First-principles data

r²SCAN+rVV10 run on Si(111)–OH at 100% coverage of the Si atop sites, band of the Si-O stretch of OH bonded to Si (one mode per cell), cell area 1.2 nm² (remark: an idealized termination) finished: mean bond length ⟨r⟩ of the stretching bonds = 1.672 Å, Cartesian interatomic force constant along the bond = 22.8 eV/Å²
HSE06-D3(BJ) run on (101) surface of α-cristobalite SiO2 with 4.9 Q³ silanols/nm², band of the Si-O stretch of OH bonded to Si (mixed with the motion of the slab's own bonds; one mode per cell) at the reacting site after the step O-HfCl3* + H2Se → O-HfCl2(SeH)* + HCl (earlier: HfCl4 binds at O-H and loses Cl as HCl), cell area 1.6 nm² (remark: the product may have lower forms) finished: mean bond length ⟨r⟩ of the stretching bonds = 1.611 Å